Simulation summary

- NiCu₂Zn (Pmm2): r2SCAN nearest-neighbour Ni–Zn distance 2.50 Å, distance between nearest copper atoms 2.51 Å, nearest-neighbour Cu–Zn distance 2.51 Å
- Sr₄CoMn₂O₉ (P1): r2SCAN+U electron mass 24° off the [101̄] direction 14 m0, electron mass 9° off the [101] direction 29 m0, electron effective mass m* along a direction tilted 17° from the reciprocal axis b* 30 m0
- CaRhPdAs₂ (I4̄m2): r2SCAN nearest-neighbour Pd–As distance 2.49 Å, nearest-neighbour Rh–As distance 2.49 Å, nearest-neighbour Ca–As distance 3.27 Å
- SrBiCuTe3 (P21/m): r2SCAN shifted to the HSE06 gap+SOC refractive index for 589 nm light polarised parallel to the b-axis 4.16, refractive index n at 5° from [100] (λ = 589 nm) 4.24, principal refractive index at 589 nm (axis nearly normal to the ab plane) 4.63